formula & space group & case & method & remark & result \\
\hline
Ga1 In1 S1 Se1 & R3m & two-dimensional (2D) nanosheet, 2-layer & PBE+D3(BJ) & doubtful & EA 4.04 eV \\
CaCl2-type GeO2 & - & -1% biaxial strain in the (100) plane & PBEsol & - & lattice parameter a 4.386 Å; b 4.499 Å; c-axis lattice parameter 2.857 Å \\
As2 Bi1 Ga3 (100) surface & I-4m2 & 8.5 Å thick film & PBE & - & ionization potential 4.28 eV \\
Nb1 O4 Y1 (010) surface & Imm2 & 6.6 Å thick film & r²SCAN & - & EA 2.31 eV \\
Co1 Ge2 Ni1 (010) surface & Pmc2_1 & 17.9 Å thick film & LDA & doubtful: it includes the strain energy of another functional's geometry & γ_surf 2.15 J/m2 \\
Cd5S2SeTe2 & R3m & (11-20) surface, 4.3 Å film & PBEsol & - & ionization potential 5.67 eV \\
Bi2S3 & R-3m & sheet, 1 layer & PET-OMAD-S+D3(BJ) (machine-learned potential) & - & formation energy from the elements -0.42 eV/atom \\
Mo1 Ta1 & Cmmm & - & PET-OMat-S (machine-learned potential) & - & formation energy from the elements -0.09 eV/atom \\